{"compound": "wurtzite aluminum nitride", "system": "pair made of an Y dopant on an Al site and the N vacancy (Y_Al–V_N), charge +2, spin 1/2, about Cs symmetry, nucleus: Al with 3 N at 1.82 to 1.85 Å, with the most spin, mean of 2 alike", "method": "PBEsol on HSE06 geometries", "remark": "the isotropic part lacks core polarization", "isotropic component of the aluminum-27 hyperfine interaction [MHz]": 76.0, "axial part b of the aluminum-27 hyperfine interaction (A∥ = A_iso + 2b) [MHz]": 14.0}
{"compound": "α-alumina", "space_group": "No. 167", "system": "pair made of a Ca dopant on an Al site and a Ca dopant on an Al site (Ca_Al–Ca_Al), charge -1, spin 1/2, about C1 symmetry, nucleus: Al with 6 O at 1.82 to 1.97 Å, 1.92 Å from the atom with the most spin", "method": "r²SCAN on HSE06 geometries", "remark": "the isotropic part lacks core polarization", "isotropic component of the aluminum-27 hyperfine interaction [MHz]": -15.7, "axial part b of the aluminum-27 hyperfine interaction (A∥ = A_iso + 2b) [MHz]": 0.57}